First-principles data

At the r2SCAN+rVV10 level, the band of the Ga-O stretch of OH bonded to Ga (the higher in wavenumber of 2 such; one mode per cell) at the reacting site before the step O-H* + Si(OEt)4 → O-Si(OEt)3* + EtOH on a-InGaZnO4 surface at a coverage of 6.9 OH/nm² (cell covering 1.2 square nanometres) (remark: one small patch, and a learned potential made the glass) shows a mean length of the stretching bonds of 1.789 Å and a Cartesian force constant between the bond's two atoms (along the bond) of 19.8 eV/Å².